Calculated properties

half-Heusler ZrNiGe was studied in the relaxation of a second structure type (r2SCAN), where its Eg(ZrBeSi-type) − Eg(original phase) at the DFT level equals -0.82 eV and its ΔV/V0 (original phase → ZrBeSi-type) equals -4.7 %.
orthorhombic ZrNH (space group Pnma) was studied in the relaxation of a second structure type (r2SCAN), where its Eg(ZrBeSi-type) − Eg(original phase) at the DFT level equals 0.57 eV and its ΔV/V0 (original phase → ZrBeSi-type) equals -4.1 %.
cubic ScAuSi (space group F-43m) was studied in the relaxation of a second structure type (r2SCAN), where its Eg(ZrBeSi-type) − Eg(original phase) at the DFT level equals -0.48 eV and its ΔV/V0 (original phase → ZrBeSi-type) equals -6.1 %.